DFT results

DFT-r2SCAN gives an AuAgBiSe₃(0 1 0) slab in P2₁/m (8.2 Å thick) an ionization energy of 5.11 eV.
AM05 gives the (11-20) surface of Cd3HgS2Te2 in P3m1 (8.7 Å film) an ionization energy of 5.42 eV.
DFT (LDA) gives the (100) surface of RuPS in P21/c (16.0 Å film) an ionization energy of 5.40 eV.
mBEEF gives a cesium sodium iron chloride double perovskite(1 1 0) slab (14.5 Å thick) an ionization energy of 6.97 eV.
DFT-r2SCAN predicts that a clinopyroxene CaZnGe₂O₆(0 0 1) slab (5.2 Å thick) has an ionization energy of 6.76 eV.
HISS gives the (001) surface of CdAs2 in P41212 (10.3 Å film) an ionization energy of 5.09 eV.
DFT (LDA) predicts that an Y₂OS₂(0 0 1) slab in P2₁/c (13.4 Å thick) has an ionization energy of 6.23 eV.
DFT-PBEsol gives the (010) surface of ScIn4N5 in Cm (7.0 Å film) an ionization energy of 4.86 eV.
TM gives a Ca₂PN₃(0 0 1) slab in Cmce (5.6 Å thick) an ionization energy of 4.04 eV.
DFT-HSE06 gives the (100) surface of RbK2OsO4 in I-4m2 (6.3 Å film) an ionization energy of 3.97 eV.
DFT (LDA) gives the (11-20) surface of KTlO2 in R-3m (6.9 Å film) an ionization energy of 4.95 eV.
HLE17 predicts that a NaBC(112̄0) slab in P6₃/mmc (8.4 Å thick) has an ionization energy of 3.54 eV.
DFT-r2SCAN predicts that a GaBNP(112̄0) slab in P3m1 (9.5 Å thick) has an ionization energy of 5.21 eV.
LAK predicts that an Ag₂SiSe₃(1 0 0) slab in Cmc2₁ (12.0 Å thick) has an ionization energy of 5.63 eV.
DFT-HSE06 predicts that the (010) surface of Bi3AsTe3 in P21/m (8.6 Å film) has an ionization energy of 4.94 eV.
DFT-HSE06 predicts that the (100) surface of MgTl2SiSe4 in I-42m (4.0 Å film) has an ionization energy of 6.17 eV.
DFT-HSE06 predicts that the (110) surface of Sn2Zr3Se8 in C2/m (6.7 Å film) has an ionization energy of 5.59 eV.
DFT-HSE06 gives the (111) surface of Rb2ZrBr6 in Fm-3m (6.1 Å film) an ionization energy of 7.22 eV.
DFT-HSE06 predicts that the (1 1 1) facet of potassium hexafluoronickelate(IV) in Fm3̄m (14.0 Å thick) has an ionization energy of 9.71 eV.
MVS predicts that a Po atom occupying a S lattice site in a sheet of Re₂SSeTe₂ (sublattice concentration 1/6) (remark: doubtful) has an ionization energy of 5.57 eV.
HISS gives a double perovskite La₂NiRuO₆(0 1 0) slab (5.6 Å thick) (remark: doubtful: the run may have ended in a false, metastable or unconverged electronic or spin state) an ionization energy of 6.24 eV.
DFT-PBEsol gives the (110) surface of B2CS in I-42d (10.2 Å film) an ionization energy of 5.16 eV.
HSE06+D3 predicts that a two-dimensional crystal of ZrSe₂Br₂ in P1̄ (2L) has an ionization energy of 6.38 eV.
DFT-r2SCAN gives a sodium zinc arsenate(1 0 0) slab in I4̄ (10.2 Å thick) an ionization energy of 7.21 eV.